Computed values

Calculations on AgCuIn4 (I422) with PBEsol yield an E_f of -0.02 eV atom⁻¹.
With r²SCAN+D3(BJ), we obtain for MgSnSi2O6 (C2/c) (remark: doubtful: it includes the strain energy of another functional's geometry) an E_f of -2.73 eV atom⁻¹.
With PBE+D3(BJ), we obtain for Al2InGaTeSe3 (Cm) an E_f of -0.52 eV atom⁻¹.
Calculations on Ba2Hf3O9Sr (Cmmm) with r2SCAN yield an E_f of -3.74 eV atom⁻¹.
With PET-OMat-S (machine-learned potential), we obtain for Zn5CdW2N8 (P1) an E_f of -0.24 eV atom⁻¹.
With PET-OMat-S (machine-learned potential), we obtain for MoTe4W (Pmn21) (remark: doubtful: it includes the strain energy of another functional's geometry) an E_f of -0.15 eV atom⁻¹.
With PBEsol, we obtain for C7Nb4PTa4 (Imm2) an E_f of -0.28 eV atom⁻¹.
Calculations on Ge2S5SbSc (P3m1) with SevenNet-0 (machine-learned potential) (remark: doubtful: it includes the strain energy of another functional's geometry) yield an E_f of -0.63 eV atom⁻¹.
With PBE, we obtain for MoO6W (Pmn21) (remark: doubtful: it includes the strain energy of another functional's geometry) an E_f of -1.99 eV atom⁻¹.
With MACE-MPA-0 (machine-learned potential), we obtain for Ta3Nb2VAsP5 (Cm) an E_f of -0.83 eV atom⁻¹.
With PET-OMat-S (machine-learned potential), we obtain for GeS4Sn (P2/m) (remark: doubtful: it includes the strain energy of another functional's geometry) an E_f of -0.25 eV atom⁻¹.
With PET-OMat-S (machine-learned potential), we obtain for Ag2As2S3TeSe2 (Cm) an E_f of 0.02 eV atom⁻¹.
With PBE, we obtain for N2Zr3 (R-3c) (remark: doubtful: it includes the strain energy of another functional's geometry) an E_f of -1.44 eV atom⁻¹.
Calculations on N2TaV (P-6) with PET-OMat-S (machine-learned potential) yield an E_f of -1.03 eV atom⁻¹.
Calculations on Sn2GeSi (Cm) with PBEsol yield an E_f of 0.15 eV atom⁻¹.
With r2SCAN, we obtain for Al3B5N8 (Cm) an E_f of -1.14 eV atom⁻¹.
With PET-MAD-S 1.6 (machine-learned potential), we obtain for CSi2 (C2221) an E_f of 0.42 eV atom⁻¹.
Calculations on CaHf2O6Pb (Pmm2) with MACE-MPA-0 (machine-learned potential) yield an E_f of -3.09 eV atom⁻¹.
Calculations on anti-CdI2-type OTi2 (P-3m1) with r2SCAN yield an E_f of -1.99 eV atom⁻¹.
Measurements on AsLa (Fm-3m) find a formation enthalpy of -73 kcal/mol (NaCl structure). With MACE-MPA-0 (machine-learned potential), we obtain for NaCl-type AsLa an E_f of -1.57 eV atom⁻¹.
With rev-vdW-DF2, we obtain for AlSe (C2/m) an E_f of -0.68 eV atom⁻¹.
Calculations on Cd2HgTe3 (Pm) with PBEsol yield an E_f of -0.28 eV atom⁻¹.
With PBE, we obtain for Mg2O8Zr3 (P63mc) an E_f of -3.13 eV atom⁻¹.
Calculations on CoNiSi4 (C2/m) with PBEsol yield an E_f of -0.55 eV atom⁻¹.